single Mo atom adsorbed on the Cu(100) surface at 1/4 ML I coverage by RPBE (remark: not checked against measurements; the added element's arrangement is assumed) -> ΔE$_{hop}$, easy direction 0.257 eV